First-principles data

Within r2SCAN, KInS2 (R3m) (remark: doubtful) is found to have an average electron effective mass of 0.24 m_e.